Formula  System  Functional  Remark  Quadrupole coupling C_Q of ¹⁷O [MHz]
am-InGaZnO4  O atom (bonded to 2 In, 1 Ga and 1 Zn at 1.94 to 2.31 Å), pristine, quenched model 1  LAK on r²SCAN geometries  such values missed their lab check; a learned potential made the glass  1.65
amorphous In-Ga-Zn oxide (In:Ga:Zn = 5:1:3)  O atom (bonded to 3 In and 1 Zn at 2.08 to 2.35 Å), defect-free, quenched sample 2  LAK on r²SCAN geometries  such values missed their lab check; a learned potential made the glass; the sign means little, as η is near 1  -2.41